DFT results

Calculations on AuAg₂In (P4/mmm) with r2SCAN+D3(BJ) yield a N(E) within ~0.4 eV of EF of 0.309 states/eV per atom.